First-principles data

| formula | space group | system | method | remark | result |
|---|---|---|---|---|---|
| the reaction N2H4* → 2 NH2* on Ru(0001) precovered with 5.9 C2H5 per nm² | - | 1.02 nm² cell | RPBE//rev-vdW-DF2 | - | reverse activation barrier from the separately adsorbed products 1.59 eV; energy of the transition state less that on the clean surface, both relative to the gas 1.50 eV |
| NH2/NH-terminated β-Si3N4(0001) (6.0 and 6.0 nm⁻², respectively) | - | etch step (*N)HfF3 + HCl(g) → *NH + HfClF3(g) (HCl breaking the last Hf-N back bond; once the site has reacted with 2 HF; Hf in place of the reacting Si atom; the site also has a dative bond to *NH2), 1.50 nm² cell | RPBE//r2SCAN+rVV10 | not checked against measurements | reaction energy (from the separated reactants to the separated products) -0.35 eV; reaction energy (from the separated reactants to the adsorbed products, before desorption) -0.87 eV; desorption energy of the gaseous product 0.52 eV |
| 4H-SiC | - | complex formed by the O interstitial and Be replacing Si (O_i–Be_Si), 4H polytype, charge -1, Cs symmetry, local vibrational mode: the highest of 4, mainly a stretch of C-O | r2SCAN | - | harmonic wavenumber 1280 cm-1; harmonic wavenumber (¹⁸O in place of ¹⁶O at the defect's O) 1252 cm-1; harmonic wavenumber (¹³C in place of ¹²C at a C 1.36 Å from the defect's O) 1251 cm-1 |
| interfacial Ru in the Mo(110)/N-TiN(111) coincidence interface (N-terminated TiN) | - | one solute atom per 0.98 nm², matched at 14:13 surface cells, rotated by 0.8°, TiN strained by 0.2% and -2.7% | PBEsol | the same calculation in r2SCAN missed its lab check; an idealized interface, with no sites tried inside the TiN; the fracture surfaces are metastable | Rice-Wang change in the work of separation per solute atom (negative if embrittling) (solute on the TiN fracture surface) 0.09 eV |
| the reaction cyclo[C(CH)CCHCHCH]* → cyclo[CCCHCHCH]* + CH* on Si-terminated ZrSi2(021) (axes c < a < b) | - | - | rev-vdW-DF2 | not checked against measurements | reaction energy (each species adsorbed separately) 0.10 eV |
| fluorinated alpha-Al2O3 (0001) with 15.3 bridge-bonded F/nm² | - | recoil ejection of AlF3 from the surface, kick along the outward normal to the group AlF3 as a whole with ligands that it shared with its neighbours, which has 3 Al-O and 3 F-Al bonds to the surface and whose Al lies 0.84 Å below the highest atom, 1.37 nm² cell at 0 K | r2SCAN molecular dynamics | not checked against measurements; may be off, as the trajectory didn't conserve energy well; the threshold for a recoil of one of its atoms alone could be quite different | threshold recoil energy 6.40 eV; ratio of the threshold recoil energy to the frozen-atom removal energy 0.70 |
| Zn4SeS3 | P-43m, #215 | P interstitial (P_i), an ordered alloy | HSE06 | - | distance from the P atom to its nearest neighbour, S (charge +3) 2.11 Å; distance from the P atom to its nearest neighbour, S (charge +1) 2.14 Å; distance from the P atom to its nearest neighbour, S (charge 0) 2.03 Å; distance from the P atom to its nearest neighbour, S (charge -1) 2.10 Å |
| antipolar Pbca phase of ZrO2 with uncompensated oxygen vacancies at 3.12% of the oxygen sites | - | clamped to the polar phase's (111) plane at -2% biaxial strain, in its own lowest orientation, Zr32O62 cell | r2SCAN+rVV10 | - | effective coordination number of Zr 6.6; mean bond length of Zr 2.133 Å; effective coordination number of O 3.4; mean bond length of O 2.131 Å |
| amorphous oxide of In and Zn in the atomic ratio 5:1 | - | O atom (bonded to 4 In; 3.04 Å from the defect) at an O vacancy (charge 0; the missing O was bonded to 3 In; nearest metals In at 1.8 Å, In at 1.9 Å, In at 2.4 Å, Zn at 3.0 Å and In at 3.8 Å) | LAK on r2SCAN geometries | such values missed their lab check; a learned potential made the glass | quadrupole coupling C_Q of ¹⁷O -1.91 MHz |
| aqueous OH⁻ attack on the Si-H bond of Si(SiH3)(OH)2-H, a cluster model of silicon, in the presence of N(CH3)4⁺ | - | 3 further explicit waters, etchant at 1 mol/L, its parts already together, associative path | PBE0-D3(BJ)/SMD//B3LYP-D4 | this method missed its lab check; the change with temperature is unreliable | log10 of the Eyring rate per bond in s⁻¹ (80 °C, 1 mol/L of preassociated etchant) 6.0 |
| Mn at the coincidence interface of Mo(110) with Ru(0001) | - | substituting for Mo 1.2 Å from the interface plane, one solute atom per 1.05 nm², matched at 15:16 surface cells, rotated by 24.7°, Ru strained by 3% and 0.9% | r2SCAN | not checked against measurements; an idealized interface, with no sites tried inside the Ru | segregation energy from a substitutional site in bulk Mo (negative if bound) -0.21 eV |
| the reaction NbF5* → NbF4* + F* on Si-terminated NbSi2(10-12) precovered with 6.5 CH3 per nm² | - | 1.53 nm² cell | harmonic transition-state theory on rev-vdW-DF2 | this method missed its lab check on clean surfaces' barriers; the surface itself rearranges; the layer rearranges into a higher form than its reference, and a lower one may exist; may include a further rebuilding of the surface; only an estimate, as no saddle converged; may be too fast, as any rise to the separated fragments isn't counted | log10 of the reaction probability per collision from the gas (300 °C, if the layer doesn't block it) -11.6 |
| HfO2 on (0001)-oriented GaN | - | Hf atom (bonded to 4 O at 2.04 to 2.15 Å and 2 N at 2.37 to 2.41 Å; 3.1 Å from the defect's centre; 0.9 Å into the amorphous HfO2 from the interface at the N face (000-1) of GaN) at an N dangling bond (backed by three Ga) (charge 0; spin moment 1 μB; 1.2 Å into the GaN from the interface at the N face (000-1) of GaN) in a stack | HSE06 ΔSCF | atoms' shifts narrowly missed their lab check; one small model of the interface; the mean of any spin-split line; the frozen core made Hf's shifts 21% too large in test molecules | core-level Hf 4f binding-energy shift (relative to the mean line inside the amorphous HfO2 without the defect) 0.17 eV |
| single H2O inserted into amorphous In-Ga-Zn oxide (2:1:2 cation ratio) as an intact molecule or an OH pair | - | at a site beside a void where it rests at charge 0 as two hydroxyls, with O bonded to Ga at 1.85 Å, Zn at 1.97 Å, and O bonded to Zn at 2.01 Å, In at 2.13 Å, Fermi level at the conduction band minimum, against water vapour | HSE06 (relaxed in HSE06) | a learned potential made the glass; not checked against measurements, and a related check on crystals missed; without dispersion; one site in one model | formation energy (charge 0) -0.80 eV |
| non-crystalline In2O3 | - | O atom (bonded to 3 In; 2.20 Å from the defect) at interstitial H (charge -1; as a hydroxyl; nearest metals In at 2.7 Å, In at 2.8 Å, In at 2.9 Å, In at 3.2 Å and In at 3.7 Å) | r2SCAN | not checked against measurements; a learned potential made the glass; metals trap two of the electrons, and in HSE06 such forms are almost never as stable as charge +1; without the cell's charged background, about 0.2 eV higher per unit of positive charge; with the core hole its sign may differ | initial-state O 1s binding-energy shift (relative to its element's mean in the defect-free film) -0.15 eV; initial-state O 1s binding-energy shift (relative to the same atom without the defect) 0.54 eV |
| Zr on Ru's site in amorphous Ru72B28 | - | mean over sites | PBEsol on r2SCAN geometries | not checked against measurements; a learned potential made the glass | substitution energy (against bulk Zr and bulk Ru) -0.97 eV |
| α-quartz SiO2 | - | complex formed by S replacing O and Hf replacing Si (SO–HfSi), charge +3, spin 1/2, about C1 symmetry, nucleus: S with 1 O at 1.58 Å and 1 Si at 2.34 Å, part of the defect and with the most spin | HSE06 | - | net spin on the atom (in its Voronoi cell) 0.723 electrons; net s spin on the atom (in its PAW sphere) 0.018 electrons; net p spin on the atom (in its PAW sphere) 0.465 electrons; net d spin on the atom (in its PAW sphere) 0.006 electrons |
| monoclinic ZrO2 | - | complex formed by Y replacing Zr and Mg replacing Zr (YZr–MgZr), in its lowest form at each charge | HSE06 | not checked against measurements | change in formation energy at a hydrostatic volume change of -1.5% (charge -1, Fermi level at the valence band top) 116 meV; change in formation energy at a hydrostatic volume change of +1.5% (charge -1, Fermi level at the valence band top) -76 meV; change in formation energy at -2% biaxial strain in the (001) plane (charge -1, Fermi level at the valence band top) 285 meV; change in formation energy at +2% biaxial strain in the (001) plane (charge -1, Fermi level at the valence band top) -308 meV; change in formation energy at -1% strain under uniaxial stress along [100] (charge -1, Fermi level at the valence band top) 125 meV; change in formation energy at +1% strain under uniaxial stress along [100] (charge -1, Fermi level at the valence band top) -121 meV |
| Br-adsorbed Rh(111) (θ = 8.0 Br/nm², initially adsorbate-free surface) | - | reaction 1/2 Br2(g) → Br(surface), 0.75 nm² cell | r2SCAN+rVV10 | this method missed its lab check; r2SCAN+rVV10's magnetism here may be an artefact | mean reaction energy (from zero up to this coverage) -1.85 eV; mean reaction energy (from 5.4 per nm² up to this coverage) -0.81 eV |
| non-crystalline In–Ga–Zn oxide with [In]:[Ga]:[Zn] = 1:3:6 | - | Ga atom (bonded to 4 O; 3.29 Å from the defect) at an O vacancy holding two H (charge +2; as one H on metal and a hydroxyl; the missing O was bonded to 1 Ga and 3 Zn; nearest metals Ga at 1.6 Å, Zn at 2.1 Å, Zn at 2.1 Å, Zn at 2.6 Å and In at 3.4 Å) | LAK on r2SCAN geometries | such values missed their lab check; a learned potential made the glass; the sign means little, as η is near 1 | quadrupole coupling C_Q of ⁷¹Ga -12.8 MHz |
| structurally distorted (100)-oriented cubic TaN with a bare surface | - | B atom (bonded to 4 H and B; one of 2 alike) of intact adsorbed B2H6, coverage 0.65 per nm² | RPBE ΔSCF on r2SCAN+rVV10 geometries | not checked against measurements; the thin slab distorts; the surface is metastable, as it has a lower form; the slab is probably too thin, so it may be 0.4 eV off; at best metastable, as a reacted form is lower | core-level B 1s binding-energy shift (relative to B bonded to 4 H and B in gaseous B2H6, after adding the adsorbate-free surface's work function) -3.88 eV |
| HfO2 | Pca21, #29 | La replacing Hf (LaHf), charge +2, spin 3/2, about C1 symmetry, nucleus: La with 8 O at 2.28 to 2.95 Å, part of the defect, 4.67 Å from the atom with the most spin | HSE06 | a lower, rearranged state exists; the ground state is unsure; the defect's images may have set the spin's place; the electron may be partly the host's own | net spin on the atom (in its Voronoi cell) 0.043 electrons; net s spin on the atom (in its PAW sphere) 0.005 electrons; net p spin on the atom (in its PAW sphere) 0.028 electrons; net d spin on the atom (in its PAW sphere) 0.006 electrons; net f spin on the atom (in its PAW sphere) 0.007 electrons |
| zero-bias MIM junction of FE Hf0.5Zr0.5O2(001) (Pca2_1) with Mo(110) on both sides | - | 8 cation planes thick, ordered alloy, bcc Mo strained to fit the film, single domain, polarization counted from cubic fluorite, with Ge in place of all the outermost cations at its top interface, polarized away from the top interface | LDA on r2SCAN+rVV10 geometries | not checked against measurements; an interface reacted; the film became distorted at an interface | out-of-plane electric field in the film (negative if it opposes the polarization) -6.7 MV/cm |
| a-InGaZnO4 (6.9 OH/nm²) | - | C atom (in C8H20N2OTa; bonded to N and 3 C) of the adsorbed product of the step O-Ta(NtBu)(NEt2)2* + H2O → O-Ta(NtBu)(NEt2)(OH)* + HNEt2 (earlier: Ta(NtBu)(NEt2)3 binds at O-H and loses NEt2 as HNEt2), coverage 0.86 per nm² | PBEsol ΔSCF on r2SCAN+rVV10 geometries | not checked against measurements; one small patch, and a learned potential made the glass; the surface is metastable, as it has a lower form; the product may have lower forms | core-level C 1s binding-energy shift (relative to C bonded to N and 3 C in gaseous Ta(NtBu)(NEt2)3) -0.83 eV |